Task: estimate the MS-B86bl result for rock-salt TiC (space group Fm-3m).
Answer: density of states within about 0.2 eV of the Fermi level 0.133 states/eV per atom

Q: What does WC give for CeAu2In (space group Fm-3m)?
A: The net magnetic moment is 0.14 μB per atom.

Q: What does OFR2 give for SnTaGe2 (space group Pmc2_1)?
A: The density of states within about 0.2 eV of the Fermi level is 0.486 states/eV per atom.

Measurements on GaAs0.5Sb0.5 (alloy, F-43m) find a band gap of 0.81 eV.
Q: What does HISS give for Ga2AsSb (space group P3m1)?
A: The calculated band gap is 0.56 eV.